First-principles data

Cs2HgPdCl6 [I4/mmm] by r2SCAN+rVV10 => me* (∥ ab) 2.2 m_e, effective mass of electrons along the crystallographic c axis 0.36 m_e
YAgSe2 [P212121] by r2SCAN => electron effective mass along the a axis 0.48 m_e, electron effective mass along [010] 1.5 m_e, effective mass of electrons along the crystallographic c axis 3.5 m_e
KBC3F5 [P21/c] by r2SCAN => electron effective mass along the a axis 2.6 m_e
MnSnTeO6 [P321] by r2SCAN+U => me* (∥ ab) 0.30 m_e, effective mass of electrons along the crystallographic c axis 0.36 m_e
AcTc2O8Br [C2/m] by r2SCAN => electron effective mass along [010] 1.4 m_e, electron effective mass at 7° from the a axis 1.6 m_e, conduction-band effective mass at 7° from the normal to the (001) plane 4.9 m_e
Tl4La3YS8 [R-3m] by r2SCAN+rVV10 => me* (∥ ab) 1.1 m_e, effective mass of electrons along the crystallographic c axis 3.1 m_e
Li3MnFe2(BO3)3 [P1] by r2SCAN+U => electron effective mass at 11° from the normal to the bc plane 0.47 m_e, conduction-band effective mass at 10° to the b direction 0.78 m_e, conduction-band effective mass at 11° from the normal to the (001) plane 0.86 m_e
Rb4PoO [Cmcm] by r2SCAN+rVV10 => effective mass of electrons along the crystallographic c axis 0.27 m_e, electron effective mass along [010] 0.27 m_e, electron effective mass along the a axis 0.30 m_e
YAlO3 [Pmc21] by r2SCAN => effective mass of electrons along the crystallographic c axis 0.62 m_e, electron effective mass along the a axis 0.90 m_e, electron effective mass along [010] 5.2 m_e
KLaVS4 [P-1] by r2SCAN+rVV10 => electron effective mass along an axis tilted 20 degrees from [110] 2.4 m_e, electron effective mass along an axis tilted 24 degrees from [1−10] 3.9 m_e, conduction-band effective mass at 13° from the normal to the (001) plane 9.7 m_e
KGdFeO3 [Cmcm] by r2SCAN+U => electron effective mass along the a axis 0.45 m_e, electron effective mass along [010] 0.59 m_e, effective mass of electrons along the crystallographic c axis 1.2 m_e
BiMnSe2I [C2/m] by r2SCAN+rVV10 => electron effective mass along [010] 0.19 m_e, electron effective mass along an axis tilted 24 degrees from [101] 0.64 m_e, electron effective mass along an axis tilted 8 degrees from [10−1] 1.8 m_e
La3Ta2N5S2 [I4/mmm] by r2SCAN => me* (∥ ab) 0.14 m_e
TlNpTiO6 [P312] by r2SCAN => effective mass of electrons along the crystallographic c axis 42 m_e
AgBi3S5 [C2/m] by r2SCAN => electron effective mass along [010] 0.15 m_e, effective electron mass along a* 0.67 m_e, effective mass of electrons along the crystallographic c axis 1.5 m_e
CdFe(SO4)2 [C2/m] by r2SCAN+U => electron effective mass along [010] 0.48 m_e, electron effective mass along an axis tilted 6 degrees from [10−1] 0.55 m_e, electron effective mass along an axis tilted 3 degrees from [101] 0.68 m_e